{"compound": "Ge (germanium)", "system": "Al_Ge–S_Ge pair, at the measured lattice, charge 0, spin 1/2, about C3v symmetry, nucleus: Ge with 4 Ge at 2.45 to 2.46 Å, 9.78 Å from the atom with the most spin, mean of 3 alike", "method": "DD-PBE0 on HSE06 geometries", "remark": "the cell is far too small for this state; sensitive to the k-mesh; rough, as it's sensitive to the k-mesh; the isotropic part lacks core polarization", "⁷³Ge isotropic HF parameter a [MHz]": -7.44, "⁷³Ge axial hyperfine parameter b (defined by A∥ = a + 2b) [MHz]": -0.11}
{"compound": "zinc-blende SiGe", "space_group": "F-43m", "system": "Pd on Si's site, an ordered alloy, charge -1, spin 1/2, about C1 symmetry, nucleus: Ge with 4 Si at 2.40 Å, 5.96 Å from the atom with the most spin", "method": "PBEsol on HSE06 geometries", "remark": "not the lowest state that a search found; the ground state is unsure; sensitive to the k-mesh; the isotropic part lacks core polarization", "⁷³Ge isotropic HF parameter a [MHz]": -18.5, "⁷³Ge axial hyperfine parameter b (defined by A∥ = a + 2b) [MHz]": -0.81}